First-principles data

GaYBN3 (P3m1) by DFT-PBEsol => mean electron effective mass 0.24 electron masses
BiK₆O₈Sb (P2, no. 3) by DFT-PBEsol => mean electron effective mass 0.52 electron masses
Hf₂KLaSe₆ (P4/mmm, no. 123) by DFT-PBE => formation energy -1.40 eV per atom
Al₂InN₅Sc₂ (R3̄m, no. 166), +2% strain along the [0001] axis, no transverse cell relaxation by DFT-PBEsol => lowest optical phonon at the zone centre (negative if imaginary) 103.7 cm⁻¹